Calculated properties

- diamond cubic Si, interstitial hydrogen: DD-RSH-CAM (remark: this method missed its lab check) highest stable charge q 1 e, q_min (lowest stable charge state) -1 e
- 4H-SiC, nickel substituting for silicon, 4H polytype, charge -2, spin 1, on the hexagonal site of Si, about C3v symmetry, nucleus: Si with 4 C at 1.81 to 1.91 Å, 3.05 Å from the atom with the most spin, mean of 3 alike: DD-PBE0 on HSE06 geometries ∫(ρ↑ − ρ↓) dV over the atom's Voronoi cell 0.008 electrons
- gas-phase reaction Ba(Me-amd)2 + H2O → Ba(OH)(Me-amd) + HMe-amd, Me-amd: N,N'-dimethylacetamidinato: PBE0-D3(BJ) transition-state imaginary wavenumber (magnitude) 587 cm^-1, transition-state O-H bond length (bond being broken) 1.175 Å, transition-state Ba-N bond length (bond being broken) 3.096 Å, N-H distance of the forming bond at the TS 1.316 Å, Ba-O distance of the forming bond at the TS 2.548 Å
- isolated Al atom on a suspended pristine 1T-HfS2 monolayer: r²SCAN+rVV10 (remark: not checked against measurements; may not be converged) penetration barrier through the sheet from the landing site 3.45 eV
- rock-salt MgO, germanium substituting for magnesium, neutral charge state: HSE06 (partly with r²SCAN force constants) + T-matrix and Boltzmann transport (remark: the same calculation in r2SCAN missed its lab check) defect concentration at which κ_latt(300 K) is 10% below its defect-free value 3e+19 cm^-3, defect concentration at which κ_latt(300 K) is 50% below its defect-free value 4.8e+20 cm^-3
- CoSi2 in Fm-3m, interstitial Si: RPBE (remark: not checked against measurements; its lowest form is Si on Co's site plus Co interstitial) defect formation energy (effective), E_f^eff, for the on-stoichiometry crystal at 300 °C 1.27 eV, binding energy Eb (Si on Co's site and Co interstitial, energy released on pairing) -0.12 eV
- wurtzite AlN in P63mc, C on N's site, in its lowest form at each charge: DFT-HSE06 (remark: not checked against measurements) algebraically smallest eigenvalue of Pij, the elastic dipole tensor, in the -1 charge state with EF at the valence-band edge (positive if the crystal expands) -0.7 eV, intermediate principal value of the force dipole tensor (elastic dipole, positive for dilation of the crystal) in the -1 charge state, EF at the valence band top 9.8 eV, maximum eigenvalue of the elastic dipole tensor Pij for q = -1 and EF = E_VBM (positive = expansive) 9.8 eV
- Al1 Pt1 in P213, no. 198, isolated [110] wire in vacuum, 0.95 nm in diameter,, periodic Al17Pt17 cell of 34 atoms, current parallel to the wire, at 300 K: DFT-r2SCAN (remark: not checked against measurements; partly reconstructed from the ideal cut; very sensitive to the Fermi level) ballistic conductance for a Fermi level shift of -0.2 eV 2.31 G₀, ballistic conductance for a Fermi level shift of -0.1 eV 1.85 G₀, ballistic conductance for a Fermi level shift of +0.1 eV 2.23 G₀, ballistic conductance for a Fermi level shift of +0.2 eV 1.71 G₀
- unsupported (010) nanosheet comprising 6 cationic layers of orthorhombic Pca21-HfO2, polar axis [001], H2O-covered surfaces (4 H2O/26 Å² each): PBEsol on r²SCAN+rVV10 geometries (remark: not checked against measurements; some molecules are loosely bound and turn easily; sensitive to the arrangement of H) magnitude of the vacuum potential step across the slab 0.00 eV
- OH on an outer site of N in free-standing monolayer MoSi2N4: rev-vdW-DF2 (remark: not checked against measurements) formation energy when neutral (from O2 gas, H2 gas and N2 gas) -0.08 eV
- a-SiO2 (4.1 Si-CH3/nm²), etch step (*O)3Si(CH3) + HCl(g) → (*O)3SiCl + CH4(g) (HCl replacing CH3), surface Si with pre-reaction bonds to O of 1.61, 1.64 and 1.66 Å and to C of 1.84 Å, of which the 1.84 Å one breaks, lateral cell area 1.45 nm²: HSE06-D3(BJ)//r²SCAN+rVV10 (remark: may include the release of crowding strain; one patch of a glass that a learned potential made; one site of one small amorphous model) calculated electronic gap of the thin product slab (surface states included, no gas-phase products present) 6.86 eV, top of the slab's occupied states relative to vacuum at the end of the step, with any evolved gas removed -8.08 eV, lowest unoccupied energy level of the slab relative to vacuum after the reaction step and removal of any gaseous product -1.22 eV
- GaN(0001) with 0.75 ML OH and 0.25 ML H2O on the top-layer Ga atoms, band of the O-H stretch of hydrogen-bonded OH2 bonded to Ga (the 4th highest in wavenumber of 5 such; 2 modes per cell), A_cell = 1.0 nm²: rev-vdW-DF2 (remark: the slab has an unscreened polarization field) ω_harm (intensity-weighted mean) 2670 cm^-1
- clean TiN(100) surface, reaction Ru(EtCp)2 → C14H17Ru* + H* (by C-H scission, on the surface's metal atoms; Ru(EtCp)2 = bis(ethylcyclopentadienyl)ruthenium) at a full inhibitor layer of butylamine (bound by BuNH2 → C4H10N* + ½ H2; 5.6 per nm²), surface cell area 1.78 nm², p = 10 Pa: transition-state theory on optB88-vdW//r²SCAN+rVV10 (remark: not checked against measurements; a higher saddle may lie on the way; from a constrained structure, not a true saddle; its electronic state is in doubt; other bonds change too; with estimated vibrations) Ea(from adsorbed state, 250 °C) in the Arrhenius rate law 2.79 eV, common logarithm of the forward reaction rate coefficient (per second, from the adsorbed state) at 250 °C -13.4
- YF3 (010), reaction Y* + 3 F* + 3 Ga(NMe2)3(g) → Y vacancy + Y(NMe2)3(g) + 3 GaF(NMe2)2(g) at a top Y atom (originally bonded to 8 F), A = 1.66 nm² per surface cell: HSE06-D3(BJ)//r²SCAN+rVV10 (remark: r2SCAN+rVV10 missed its lab check on which materials etch) energy change of the overall reaction per etched atom 8.11 eV
- CHCl⁻ formation from C2HCl3 by gas-phase DEA with loss of neutral CCl2, parent molecule: trichloroethylene: B2GP-PLYP-D3(BJ)//ωB97X-D3(BJ) (remark: not checked against measurements) thermochemical threshold Eth(0 K) 4.66 eV
- regular Si-O bond near the interface of Al2O3 on Si(001), 0.0 Å into the Si from interface 1, the upper (001) face of Si against Al2O3, total charge 0, reaction: Si-O + H2O → Si-OH + H-O: HISS + transition-state theory with a kT/h prefactor (remark: one path at one site in one model; the bonds that change differ from those named; not checked against measurements) log10 of the ZPE-corrected forward rate constant in s⁻¹ at 125 °C -15.3, log10 of the ZPE-corrected forward rate constant in s⁻¹ at 400 °C -3.5, base-10 logarithm of the reverse rate constant (s⁻¹) including zero-point energy at 125 °C 0.7, base-10 logarithm of the reverse rate constant (s⁻¹) including zero-point energy at 400 °C 5.9